DFT results

When (111) cleavage through a layer of substitutional Pd on Cu sites in copper (Fm-3m, cubic) (palladium sheet concentration 4.52/nm², equivalent to 1 in every 4 primitive planar cells, neutral supercell, split at an interlayer distance of 2.06 Å) is calculated with r²SCAN, the rigid decohesion energy at an opening of 0.25 Å is 0.285 J m-2, the rigid decohesion energy at an opening of 0.45 Å is 0.702 J m-2, the rigid decohesion energy at an opening of 0.65 Å is 1.132 J m-2, the rigid decohesion energy at an opening of 0.9 Å is 1.605 J m-2, the rigid decohesion energy at an opening of 1.4 Å is 2.272 J m-2 and the rigid decohesion energy at an opening of 2.2 Å is 2.789 J m-2.
We ran r²SCAN on (111) cleavage through a layer of substitutional Li on Al sites in aluminium (Fm-3m, cubic) (lithium sheet concentration 3.63/nm², equivalent to 1 in every 4 primitive planar cells, neutral supercell, split at an interlayer distance of 2.30 Å) and found that its rigid decohesion energy at an opening of 2.2 Å is 1.575 J m-2 and its ideal work of separation (rigid, fully separated) is 1.760 J m-2.
When cleavage fracture along a (0001) sheet of F_i defects in elemental ruthenium (P63/mmc, hexagonal) (fluorine sheet concentration 3.95/nm², equivalent to 1 in every 4 primitive planar cells, neutral supercell, split at an interlayer distance of 2.13 Å) is calculated with r²SCAN, the rigid decohesion energy at an opening of 0.25 Å is 0.338 J m-2, the rigid decohesion energy at an opening of 0.45 Å is 0.855 J m-2, the rigid decohesion energy at an opening of 0.65 Å is 1.351 J m-2, the rigid decohesion energy at an opening of 0.9 Å is 1.886 J m-2, the rigid decohesion energy at an opening of 1.4 Å is 2.661 J m-2 and the rigid decohesion energy at an opening of 2.2 Å is 3.237 J m-2.